## wurtzite ZnO in P63mc, vacancy of Zn, charge +1, spin 3/2, about C3v symmetry, nucleus: Zn with 4 O at 1.96 to 1.98 Å, 3.58 Å from the atom with the most spin, mean of 3 alike
HSE results
remark: the isotropic part lacks core polarization
smallest-magnitude principal value of the ⁶⁷Zn hyperfine tensor: -0.54 MHz
principal component of A(⁶⁷Zn) with the second-largest absolute value: -0.64 MHz
⁶⁷Zn principal hyperfine coupling constant (largest in magnitude): -0.71 MHz

## monoclinic GaInO₄Zn in #10, nitrogen–zinc complex (N_O–Zn_Ga), Ga and Zn ordered in rows, charge +1, spin 1/2, on the O site with 2 Ga and 2 Zn at a mean 1.99 Å, about Cs symmetry, nucleus: Zn with 4 O at 1.91 to 2.01 Å, part of the defect, 3.16 Å from the atom with the most spin
HSE results
remark: this charge is never the stable one; the isotropic part lacks core polarization
smallest-magnitude principal value of the ⁶⁷Zn hyperfine tensor: -0.08 MHz
principal component of A(⁶⁷Zn) with the second-largest absolute value: -0.37 MHz
⁶⁷Zn principal hyperfine coupling constant (largest in magnitude): -0.37 MHz